Simulation summary

We ran DFT (r2SCAN) on fluorite-type PtAl2 in Fm-3m and found that its theoretical density is 8.050 g/cm^3, its average nearest-neighbour interatomic distance is 2.555 Å, its length of lattice vector a is 5.901 Å and its mean bond length between the Al site and its 4 nearest neighbours is 2.555 Å. In the lab, it shows a density of 7.963 g/cm³ (X-ray) and a = 5.92 Å (cF12). When GaAlAs2 in #8 (Cm order) is calculated with PET-MAD-S 1.6+D3(BJ) (machine-learned potential), the formation energy per atom is -0.52 eV/atom. When InGa5As3P3 in #156 is calculated with DFT (PBE) (remark: doubtful: it includes the strain energy of another functional's geometry), the formation energy per atom is -0.30 eV/atom. When NbTi3Si8 in Pmm2 (+2% uniaxial strain along [100], other dimensions held) is calculated with PET-OMat-S (machine-learned potential), the elastic strain energy is 4.545 meV/atom and the longitudinal stress in uniaxial tension (+) or compression (−) is 4.904 GPa. We ran PBEsol+U on cubic perovskite potassium nickel trifluoride in #221 (+1.5% biaxial strain in the (001) plane, other dimensions held) (remark: not the ground state) and found that its max. atomic spin moment ms is 1.804 μB, its elastic strain energy is 4.045 meV/atom and its average in-plane stress (tensile positive) is 3.121 GPa. Measurements on unstrained KNiF3 (perovskite, Pm-3m) find an ordered moment of 2.2 μB (for Ni). When PtGeSe2 in #99 is calculated with rVV10, the formation energy per atom is -0.03 eV/atom. We ran MACE-MPA-0 (machine-learned potential) on Ru2Ge3 in #139 and found that its formation energy per atom is -0.08 eV/atom. When gold is calculated with DFT (r2SCAN), the compression modulus is 154 GPa. Experimentally, it has a bulk modulus of 172 GPa (298 K, adiabatic, polycrystalline average).